[r2SCAN] Ca1 Cu1 S1 Te2 Y1 in Cmcm, orthorhombic: conduction-band density-of-states effective mass = 0.57 m0, electron effective density of states (Nc) at room temperature = 1.1e+19 cm⁻³, gap to the next-higher conduction band = 0.46 eV, effective mass (holes) = 0.62 m0, valence-band density-of-states effective mass = 0.73 m0, N_v at room temperature = 1.6e+19 cm⁻³
[r2SCAN] Ge1 O1 Se1 in I2_12_12_1, orthorhombic: conduction-band density-of-states effective mass = 0.37 m0, electron effective density of states (Nc) at room temperature = 5.6e+18 cm⁻³, gap to the next-higher conduction band = 1.83 eV, effective mass (holes) = 1.1 m0, valence-band density-of-states effective mass = 1.0 m0, N_v at room temperature = 2.6e+19 cm⁻³
[r²SCAN+rVV10] C9H12OS5 in P-1, triclinic: conduction-band density-of-states effective mass = 3.7 m0, electron effective density of states (Nc) at room temperature = 1.8e+20 cm⁻³, gap to the next-higher conduction band = 0.27 eV, effective mass (holes) = 4.2 m0, valence-band density-of-states effective mass = 3.9 m0, N_v at room temperature = 1.9e+20 cm⁻³
[r²SCAN+U] Co1 O8 P2 Sr1 in C2/m, monoclinic: conduction-band density-of-states effective mass = 7.3 m0, electron effective density of states (Nc) at room temperature = 4.9e+20 cm⁻³, energy distance to the next-lowest conduction band with the same spin orientation = 0.62 eV, effective mass (holes) = 2.1 m0, valence-band density-of-states effective mass = 2.8 m0, N_v at room temperature = 1.2e+20 cm⁻³
[r²SCAN+U+rVV10] TlCaCo2Cl8 in P-1: conduction-band density-of-states effective mass = 9.2 m0, electron effective density of states (Nc) at room temperature = 7e+20 cm⁻³, energy distance to the next-lowest conduction band with the same spin orientation = 2.59 eV, effective mass (holes) = 7.3 m0, valence-band density-of-states effective mass = 5.9 m0, N_v at room temperature = 3.6e+20 cm⁻³
[r2SCAN] thallium chlorate in R3m, rhombohedral: conduction-band density-of-states effective mass = 1.8 m0, electron effective density of states (Nc) at room temperature = 6e+19 cm⁻³, gap to the next-higher conduction band = 1.38 eV, effective mass (holes) = 4.1 m0, valence-band density-of-states effective mass = 8.3 m0, N_v at room temperature = 6e+20 cm⁻³
[r2SCAN] Mg1 O6 Pa2 in Pnnm, orthorhombic: conduction-band density-of-states effective mass = 22 m0, electron effective density of states (Nc) at room temperature = 2.5e+21 cm⁻³, gap to the next-higher conduction band = 0.00 eV, effective mass (holes) = 1.4 m0, valence-band density-of-states effective mass = 1.5 m0, N_v at room temperature = 4.4e+19 cm⁻³
[r²SCAN+U] Fe1 O24 P6 V3 in R3, rhombohedral: conduction-band density-of-states effective mass = 9.5 m0, electron effective density of states (Nc) at room temperature = 7.3e+20 cm⁻³, energy distance to the next-lowest conduction band with the same spin orientation = 0.00 eV, energy offset to the CBM of the other spin channel = 0.03 eV, effective mass (holes) = 8.2 m0, valence-band density-of-states effective mass = 7.7 m0